Calculated properties

Ru (elemental ruthenium) (space group P63/mmc), Cl-O complex (off-center substitutional Cl at the Ru site, interstitial O), 96-site supercell by r2SCAN (remark: not checked against measurements; may include binding to the vacancy beside Cl; the interaction reaches far, so further shells and periodic images may matter) → binding energy of the lowest-energy configuration found (positive = attractive) 1.428 eV
oxygen vacancy with 2 incorporated hydrogen atoms near the interface of amorphous ZrO2 on amorphous SiO2, 1.2 Å into the amorphous ZrO2 from interface 1 by HSE06 (remark: one site in one model; a metastable level; the passivant doesn't stay bonded at the defect; the defect moves or rebonds away from this site; a nearby site is lower; a lower state of another sort isn't counted; this method missed its lab check) → ε(+4/+3) − E_VBM, a-ZrO2 4.09 eV
InMe3 adsorbed on bare zinc-blende ZnS(110), coverage 0.82 per nm², intact by ωB97M-V//r2SCAN+rVV10 (remark: the same calculation in r2SCAN+rVV10 missed its lab check) → E_ads (negative for stable adsorption) -1.12 eV
β-gallium sesquioxide (space group C2/m), Be–In complex (Be_{Ga}–In_{Ga}), charge 0, spin 1/2, on the Ga site with 4 O at a mean 1.84 Å and the Ga site with 6 O at a mean 2.00 Å, about C1 symmetry, nucleus: Be with 4 O at 1.61 to 1.84 Å, part of the defect, 1.84 Å from the atom with the most spin by DD-PBE0 on HSE06 geometries → ⁹Be Fermi contact parameter 2.87 MHz, axial component b of the beryllium-9 hyperfine tensor (A∥ = A_iso + 2b) -1.21 MHz, ⁹Be nuclear quadrupolar coupling constant C_Q 1.05 MHz, ∫(ρ↑ − ρ↓) dV over the atom's Voronoi cell -0.007 electrons
4H-SiC(0001), with one OH on each top Si atom, band of the O-H stretch of hydrogen-bonded OH bonded to Si (the 2nd highest in wavenumber of 3 such; one mode per cell) at the reacting site after the step O-H* + HfCl4 → O-HfCl3* + HCl, 1.0 nm² cell by r2SCAN+rVV10 (remark: an idealized termination; the product may have lower forms) → ν̃_harm 3524 cm^-1, harmonic frequency of the deuterated isotopologue (D replacing H) 2568 cm^-1
free-standing wurtzite (P6_3mc) ZnO(10-10) slab with 6 cation layers, 2×1 cell, bare, doped with 1 Be for Zn per 34 Å² cell, dopants in the outermost cation layer by r2SCAN+rVV10 (remark: not checked against measurements) → average bond-vector distortion on doping, cation layer 1 counted from the dopant side 0.24 angstrom, average bond-vector distortion on doping, cation layer 2 counted from the dopant side 0.06 angstrom, average bond-vector distortion on doping, cation layer 3 counted from the dopant side 0.02 angstrom, average bond-vector distortion on doping, cation layer 4 counted from the dopant side 0.01 angstrom, average bond-vector distortion on doping, cation layer 5 counted from the dopant side 0.01 angstrom, average bond-vector distortion on doping, cation layer 6 counted from the dopant side 0.01 angstrom
the gas-phase dissociative electron attachment e⁻ + SiF3(OtBu) → SiF3⁻ + OtBu by CCSD(T)//ωB97X-D3(BJ) (remark: not checked against measurements) → 0 K thermochemical limit for the reaction 3.23 eV
vacancy on the Ga site near the interface of SiO2 on both polar surfaces of Al0.25Ga0.75N, 3.9 Å into the Al0.25Ga0.75N from interface 2, the N face, (000-1), of Al0.25Ga0.75N against SiO2, at a site bonded to 4 N by HSE06 (remark: one site in one model; a metastable level; the defect moves or rebonds away from this site; a broken-symmetry spin state; this method missed its lab check) → +2/+1 trap level above the Al0.25Ga0.75N valence band edge 1.99 eV, E_CBM(Al0.25Ga0.75N) − ε(+2/+1) 1.73 eV, ε(+2/+1) − E_VBM, a-SiO2 2.92 eV, conduction band minimum of amorphous SiO2 minus the (+2/+1) charge transition level 4.55 eV